Computed values

DFT (r2SCAN) gives Li2Ag2SeTe (P-6m2) a volume of 21 Å³/atom.

DFT-PBEsol predicts that Nb2Si (I4/mcm) has a lowest optical phonon at the zone centre (negative if imaginary) of 139.4 cm⁻¹.

TASK predicts that TaBiV2O10 (Amm2) (remark: doubtful) has a hole mass (harmonic mean over directions) of 0.808 m_e.

DFT (r2SCAN) gives AgTiZr (I4mm, No. 107) a lattice constant a of 3.124 Å, a lattice constant c of 11.77 Å, a density of 7.138 g/cm³ and a mean distance to the nearest neighbour of 2.869 Å.